Calculated properties

compound & case & method & remark & result \\
\hline
amorphous In-Ga-Zn oxide (In:Ga:Zn = 2:1:1) & In atom (neighbours O at 2.02, 2.02, 2.13, 2.15 and 2.17 Å; nearest metal Zn at 3.08 Å; 2.52 Å from the defect) at interstitial H (charge +1; as a hydroxyl; nearest metals In at 2.4 Å, In at 2.5 Å, Ga at 2.6 Å, In at 2.8 Å and In at 3.0 Å) & HSE06 on r2SCAN geometries & such values missed their lab check, which had only other elements; a learned potential made the glass & quadrupole coupling C_Q of ¹¹⁵In -235 MHz; field-gradient asymmetry η 0.86 \\
InGaZnO$_{4}$ in the amorphous phase & In atom (bonded to 5 O and 1 H; to 6 O without the defect; 2.03 Å from the defect) at an O vacancy holding two H (charge 0; as two H on metals; the missing O was bonded to 2 In, 1 Ga and 1 Zn; nearest metals Ga at 2.1 Å, In at 2.2 Å, Zn at 2.3 Å, In at 2.5 Å and Zn at 3.2 Å) & HSE06 on r2SCAN geometries & such values missed their lab check, which had only other elements; a learned potential made the glass & quadrupole coupling C_Q of ¹¹⁵In 167 MHz \\
amorphous oxide with a metal composition of In:Ga:Zn = 4:1:1 & In atom (bonded to 5 O and 1 H; to 5 O without the defect; 2.11 Å from the defect) at an O vacancy holding two H (charge +2; as one H on metal and a hydroxyl; the missing O was bonded to 3 In and 1 Zn; nearest metals Zn at 1.9 Å, In at 2.1 Å, In at 2.2 Å, In at 2.4 Å and In at 3.6 Å) & HSE06 on r2SCAN geometries & such values missed their lab check, which had only other elements; a learned potential made the glass & quadrupole coupling C_Q of ¹¹⁵In 228 MHz \\
amorphous oxide with a metal composition of In:Ga:Zn = 1:1:2 & In atom (bonded to 6 O at 2.11 to 2.27 Å), quenched structure 4, no defects & r²SCAN & such values missed their lab check, which had only other elements; a learned potential made the glass & quadrupole coupling C_Q of ¹¹⁵In -171 MHz; field-gradient asymmetry η 0.75 \\